{"formula": "bare Mo(110)", "case": "reaction [C4H9S]* + InMe3 → Me* + [C4H9S]InMe2 (InMe3 = trimethylindium) at a full inhibitor layer of butanethiol (bound by BuSH → C4H9S* + ½ H2; 5.9 per nm²), 1.54 nm² cell", "xc": "optB88-vdW//r2SCAN+rVV10", "remark": "not checked against measurements; other bonds change too", "reaction energy (from the separated reactants to the adsorbed products) [eV]": 1.69, "reaction energy (from the separated reactants to the separated products) [eV]": 2.22}
{"formula": "CH2C(C)C(CH2)O* dissociation into CH2CO* and CH2CC* on Ru(10-11)", "xc": "optB88-vdW//rev-vdW-DF2", "remark": "not checked against measurements", "reaction energy (each species adsorbed separately) [eV]": -0.24}